{"formula": "CHCHCH adsorbed on the Al-terminated NiAl(100) surface", "xc": "optB88-vdW//rev-vdW-DF2", "remark": "the same calculation in rev-vdW-DF2 missed its lab check", "formation energy (reference species: CH4(g), H2(g)) [eV]": 1.60}